| Crystal | Symmetry | Theory | Remark | ΔE_mix vs. I4mm RuAg₂O₅ and I4mm RuAu₂O₅ [meV atom⁻¹] |
|---|---|---|---|---|
| Ru₂AgAu₃O₁₀ | No. 25 | rev-vdW-DF2 | doubtful: the cell and its end members may not have kept one structure | -20.94 |